DFT results

Pb₄AtI₇ (No. 8) by r2SCAN (remark: doubtful: it includes the strain energy of another functional's geometry) → formation energy -0.9 eV per atom